crystal	space group	case	theory	remark	minimum C–Mo interatomic distance in charge state +2 [Å]	distance of the C atom from the lattice site, charge +2 [Å]	minimum C–Mo interatomic distance in charge state +1 [Å]	distance of the C atom from the lattice site, charge +1 [Å]	minimum C–Mo interatomic distance in charge state 0 [Å]	distance of the C atom from the lattice site, charge 0 [Å]
2H-molybdenum ditelluride	P63/mmc	C atom occupying a Mo lattice site (CMo)	HSE06	this charge state isn't settled	1.96	2.77	1.96	2.74	1.95	2.72